Calculated properties

Compound; Case; Method; Result
second transition state for breaking the Si-C bond between Si(OH)2F and CH3 with H3PO4 in aqueous solution, in a cluster model of a low-k organosilicate; "3 further explicit waters, etchant at 1 mol/L, associative path; at this point: Si-C breaks and 2 H transfers"; B3LYP-D4/C-PCM; "Si-C distance (bond to the leaving group) 2.035 Å; magnitude of the imaginary frequency 1134 cm-1"
the intermediate in the aqueous cleavage of the Si-C bond of SiF3-CH=CH2 (a cluster model of a low-k film, as made or after a plasma) by acid hydrolysis with H3O⁺; "3 further explicit waters, etchant at 1 mol/L, associative path; at this point: adduct"; B3LYP-D4/C-PCM; "Si-C distance (bond to the leaving group) 1.848 Å; Si-O distance (new bond) 2.007 Å; angle between the new bond and the bond to the leaving group 87 degrees"
TS1 for NH2O⁻ cleavage of the Si-C bond in Si(OSiH3)(OH)2-CH3, a cluster model of low-k organosilicate glass, in water; "3 further explicit waters, etchant at 1 mol/L, associative path; at this point: Si-O forms"; B3LYP-D4/C-PCM; "Si-C distance (bond to the leaving group) 1.864 Å; magnitude of the imaginary frequency 108 cm-1; Si-O distance (forming bond) 2.286 Å; angle between the forming bond and the bond to the leaving group 82 degrees"
first transition state for wet HF cleavage of the Si-C bond in Si(OH)3-CH3, a low-k organosilicate cluster model, in water; "4 further explicit waters, etchant at 1 mol/L, associative path; at this point: Si-F forms and 2 H transfers"; B3LYP-D4/C-PCM; "Si-C distance (bond to the leaving group) 1.868 Å; magnitude of the imaginary frequency 504 cm-1; Si-F distance (forming bond) 1.827 Å; angle between the forming bond and the bond to the leaving group 89 degrees"
gas-phase proton-transfer reaction Si(CH3)2(OCH3)2 + CH3OH → Si(CH3)(OCH3)3 + CH4; -; ωB97X-D3(BJ); "Si-C distance (reacting bond in the first reactant) 1.86 Å; Si-C Mayer bond order (reacting bond in the first reactant) 1.15; Hirshfeld charge on the Si in the first reactant 0.47 e; H-O distance (reacting bond in the second reactant) 0.96 Å; H-O Mayer bond order (reacting bond in the second reactant) 0.98"
saddle point for the gas-phase AlH(CH3)2 + SiF4 → AlH(CH3)F + SiF3CH3 ligand-exchange reaction; on the S = 0 spin surface; ωB97X-D3(BJ); "Si-C distance (forming bond) 2.39 Å; Si-C Mayer bond order (forming bond) 0.44"
the first transition state in the aqueous cleavage of the Si-C bond of Si(OH)F2-CH2SiH3 (a cluster model of SiC or SiCO) by HF with H3O⁺; "3 further explicit waters, etchant at 1 mol/L, its parts already together, associative path; at this point: Si-F forms and H transfer"; B3LYP-D4/C-PCM; "Si-C distance (bond to the leaving group) 1.835 Å; magnitude of the imaginary frequency 206 cm-1; Si-F distance (forming bond) 2.291 Å; angle between the forming bond and the bond to the leaving group 83 degrees"
the gas-phase ligand exchange SiHCl(CH3)2 + AlH3 → SiH2ClCH3 + AlH2(CH3); -; ωB97X-D3(BJ); "Si-C distance (reacting bond in the first reactant) 1.86 Å; Si-C Mayer bond order (reacting bond in the first reactant) 1.13; Hirshfeld charge on the Si in the first reactant 0.37 e; Al-H distance (reacting bond in the second reactant) 1.59 Å; Al-H Mayer bond order (reacting bond in the second reactant) 0.95; Hirshfeld charge on the Al in the second reactant 0.49 e"
first transition state in the aqueous cleavage of the Si-C bond of Si(OH)3-CH2F (a cluster model of a low-k film, as made or after a plasma) by water; "3 further explicit waters, in pure water, associative path; at this point: Si-O forms and 2 H transfers"; B3LYP-D4/C-PCM; "Si-C distance (bond to the leaving group) 1.915 Å; magnitude of the imaginary frequency 692 cm-1; Si-O distance (forming bond) 1.812 Å; angle between the forming bond and the bond to the leaving group 85 degrees"
the gas-phase ligand exchange SiCl(CH3)3 + SiCl(CH3)3 → SiCl2(CH3)2 + Si(CH3)4; -; ωB97X-D3(BJ); "Si-C distance (reacting bond in the reactant) 1.86 Å; Si-C Mayer bond order (reacting bond in the reactant) 1.15; Si-Cl distance (reacting bond in the reactant) 2.08 Å; Si-Cl Mayer bond order (reacting bond in the reactant) 1.09; Hirshfeld charge on the Si in the reactant 0.39 e"
transition state of the gas-phase reaction CoCp(CO)2 + Si(OCH3)(OSiH3)3 → Co(CH3O)(CO)2 + Si(OSiH3)3(cyclo[CHCHCHCHCH]); "triplet path, step 1 of 2; second reactant: a molecular model of a methoxy group; surface modeled: silica"; ωB97X-D3(BJ); "Si-C distance (bond that the reaction forms) 2.30 Å; Si-C Mayer bond order (bond that the reaction forms) 0.48"
product complex of the gas-phase reaction CoCp(CO)2 + SiF(OSiH3)3 → CoF(CO)2 + Si(OSiH3)3(cyclo[CHCHCHCHCH]); "singlet; second reactant: a molecular model of a fluoride; surface modeled: silica"; ωB97X-D3(BJ); "Si-C distance (bond that the reaction forms) 1.88 Å; Si-C Mayer bond order (bond that the reaction forms) 0.96"